First-principles data

- HfSiO4 (I41/amd), Ni on Hf's site: r2SCAN Ni local moment for q = -3 (PAW sphere) 1.03 μ_B